First-principles data

HfCrP [P-62m]
functional: PBEsol
average DOS within approximately ±0.2 eV of the Fermi level: 0.591 states/eV per atom
modulus of rigidity (Hill average): 131.2 GPa
E_Hill: 327.2 GPa
c11: 368.0 GPa
c12: 137.1 GPa
c13: 145.3 GPa

Al₂PtRhLa [P4/nmm, tetragonal], (1 0 0)-oriented surface, film 6.5 angstroms in thickness
functional: r2SCAN
electron work function: 3.9 eV